Computed values

SnGe (P6_3mc)
functional: DFT (PBE)
energy difference ΔE with respect to the R-3m phase: -61.11 meV atom⁻¹

L12-ordered CoNi3
functional: DFT (LDA)
remark: doubtful: it includes the strain energy of another functional's geometry
energy difference ΔE with respect to the R-3m phase: 19.70 meV atom⁻¹

tetragonal LaOF (P4/nmm)
functional: BLYP
energy difference ΔE with respect to the R-3m phase: -3.97 meV atom⁻¹

α-ScHO2 (Pnma)
functional: MACE-MPA-0+D3(BJ) (machine-learned potential)
energy difference ΔE with respect to the R-3m phase: -55.15 meV atom⁻¹

FeCl2 (Fm-3m)
functional: r2SCAN+rVV10
remark: not the ground state; doubtful: it includes the strain energy of another functional's geometry
energy difference ΔE with respect to the R-3m phase: 406.7 meV atom⁻¹

zinc-blende SiGe
functional: GFN1-xTB (tight binding)
energy difference ΔE with respect to the R-3m phase: 18.63 meV atom⁻¹

zinc-blende InP (F-43m)
functional: DFT (LDA)
energy difference ΔE with respect to the R-3m phase: -94.15 meV atom⁻¹

CdCl2 (P-4m2)
functional: PBE+D3(BJ)
energy difference ΔE with respect to the R-3m phase: 82.57 meV atom⁻¹

Cs2O (Pnma)
functional: DFT (PBEsol)
energy difference ΔE with respect to the R-3m phase: 66.57 meV atom⁻¹

3R-WS2 (R3m)
functional: rev-vdW-DF2
energy difference ΔE with respect to the R-3m phase: -283.9 meV atom⁻¹

Mg3ZnO4 (Cmmm)
functional: revPBE
remark: doubtful: it includes the strain energy of another functional's geometry
energy difference ΔE with respect to the R-3m phase: -2.09 meV atom⁻¹

CuCl2 (P4/mmm)
functional: DFT (LDA)
remark: doubtful: it includes the strain energy of another functional's geometry
energy difference ΔE with respect to the R-3m phase: 180.1 meV atom⁻¹

HfZrO4 (P2_1/c)
functional: DFT (PBE)
energy difference ΔE with respect to the R-3m phase: -34.46 meV atom⁻¹

cubic diamond (C)
functional: r2SCAN+rVV10
energy difference ΔE with respect to the R-3m phase: 61.30 meV atom⁻¹

HfSnSe4 (I4_1/a)
functional: DFT (PBE)
energy difference ΔE with respect to the R-3m phase: -43.71 meV atom⁻¹

Pb2SSe (P4/mmm)
functional: DFT (PBE)
energy difference ΔE with respect to the R-3m phase: 11.46 meV atom⁻¹

O2-type LiCoO2
functional: WC
remark: doubtful: it includes the strain energy of another functional's geometry
energy difference ΔE with respect to the R-3m phase: 18.45 meV atom⁻¹

NaCoO2 (P-3m1)
functional: DFT (PBE)
energy difference ΔE with respect to the R-3m phase: 47.46 meV atom⁻¹

EuGe2-type CaSi2
functional: SevenNet-0 (machine-learned potential)
energy difference ΔE with respect to the R-3m phase: 4.47 meV atom⁻¹

4H-SiC
functional: PET-MAD-S 1.6 (machine-learned potential)
remark: doubtful: it includes the strain energy of another functional's geometry
energy difference ΔE with respect to the R-3m phase: -859.5 meV atom⁻¹

HfNbO4 (P2_1/c)
functional: DFT (PBEsol)
remark: doubtful: it includes the strain energy of another functional's geometry
energy difference ΔE with respect to the R-3m phase: -41.49 meV atom⁻¹

PdNi (Pm-3m)
functional: SevenNet-l3i5 (machine-learned potential)
energy difference ΔE with respect to the R-3m phase: -22.39 meV atom⁻¹

bcc Sb
functional: SevenNet-l3i5 (machine-learned potential)
energy difference ΔE with respect to the R-3m phase: 263.4 meV atom⁻¹

MnCl2 (P-3m1)
functional: LDA+U
remark: not the ground state; doubtful: it includes the strain energy of another functional's geometry
energy difference ΔE with respect to the R-3m phase: 0.01 meV atom⁻¹